Calculated properties

formula  system  functional  remark  formal charge state of the defect at the electrode's EF [e]  electrons donated by the defect to the electrode (Bader)  Bader charge of the C atom [e]
C substituting for O in a Mo(110)/monoclinic HfO2(010)/Mo(110) stack  site in the monoclinic-phase HfO2 film with 3 Hf bonds, 9.8 Å from the electrode's outermost plane at interface 1, 9.4×10¹³ cm⁻²  LAK  one site in one model  -2  -0.54  -1.88